DFT results

We ran PBEsol on orthorhombic Ni4Pt2FeMn in Pmm2 ((001) in-plane biaxial strain of -0.8%) and found that its longest Ni bond length in the first coordination shell is 2.668 Å and its perpendicular strain ε⊥ along the (001) normal is 0.932 %.
We ran r2SCAN on orthorhombic Ni4B3 in Pnma (3 GPa) and found that its longest Ni bond length in the first coordination shell is 2.598 Å and its relative volume variation is -1.051 %.